At the DFT-HSE06 level, the As_i defect in Zn4SeS3 (space group P-43m) (atomically ordered alloy) (remark: the guest may have taken a host atom's site) shows a nearest-neighbour distance dNN of As (neighbour: S), charge +3 of 2.29 angstrom.